DFT results

Calculations on the reaction [C2H5S]* + MoO2Cl2 → Cl* + [C2H5S]MoO2Cl at a full inhibitor layer of ethanethiol (bound by EtSH + OH* → C2H5S* + H2O; 4.5 per nm²) on amorphous Al<sub>2</sub>O<sub>3</sub> with 7.2 OH/nm² (1.11 nm² surface unit cell, gas-phase pressure of 10 Pa) with transition-state theory on rev-vdW-DF2//r²SCAN+rVV10 (remark: not checked against measurements; one patch of a glass that a learned potential made; the slab has a lower form; with estimated vibrations) yield a k<sub>B</sub> T² d ln k/dT for the reaction from the adsorbed state at 400 °C of 0.54 eV, a log10 of the surface reaction rate constant relative to the adsorbed state, k in s⁻¹, T = 400 °C of 9.1, a log k<sub>b</sub> (base 10, backward reaction, s⁻¹) at 400 °C of 8.5 and a log10 of the reactive sticking coefficient at 400 °C of -4.2. With PBEsol ΔSCF on r²SCAN+rVV10 geometries, we obtain for an N atom (in C6H19AlN3; bonded to 2 C and Al; accepting an H bond from O) of reacted Al(NMe2)3 (turned into C6H19AlN3 (with H from the slab, on O)) on silanol-terminated SiO<sub>2</sub> (α-cristobalite, (101) face) with 4.9 single ≡Si–OH sites per nm² (coverage = 0.61/nm2) (remark: its lab check passed, but had no case like this; other products may be lower) a N 1s binding energy (referenced to the vacuum level of the adsorbate-free surface, calibrated to one measured line) of 404.02 eV. Calculations on an In atom (neighbours O at 2.05, 2.15, 2.16, 2.17, 2.31 and 2.42 Å; nearest metal Zn at 3.13 Å; 4.06 Å from the defect) at an O vacancy (charge +1; the missing O was bonded to 3 Ga; nearest metals Ga at 1.8 Å, Ga at 1.8 Å, Ga at 2.4 Å, Ga at 3.3 Å and Zn at 3.4 Å) in amorphous 1:2:1 indium-gallium-zinc oxide with HSE06 on r²SCAN geometries (remark: a learned potential made the glass; this form is never the stable one in HSE06) yield a spin-up minus spin-down s-electron count in the atomic PAW sphere of 0.001 electrons, an atomic p spin population (PAW sphere) of 0.000 electrons and a spin-up minus spin-down d occupation in the atom's PAW sphere of 0.000 electrons. With a collision-limit estimate on ωB97M-V//PBE0-D3(BJ) with Lindemann falloff, we obtain for the gas-phase reaction PhMe → cyclo[C(CH2)CHCHCHCHCH] + H (remark: not checked against measurements) an upper bound on the rate constant as log10(k/s⁻¹), 300 °C, 100 Pa N<sub>2</sub> of -18.2.